When HfTiN2 (P4/mmm) is calculated with DFT-r2SCAN, the crystal elongation from the Wulff construction is 1.05, the flatness of the minimum-surface-energy crystal shape is 1, the weighted surface energy of the Wulff shape is 1.583 J/m2, the 5 nm particle formation energy is -1.728 eV atom⁻¹ and the sphericity of the Wulff shape is 0.81. We ran DFT-r2SCAN on the P_i defect in Pt9 Sb1 Zn2 (P4/mmm) and found that its interstitial phosphorus binding energy is -0.21 eV, its volume change on inserting one P atom is 26.7 Å³ and its net cell magnetic moment change ΔM for one added P atom is 0.00 μB.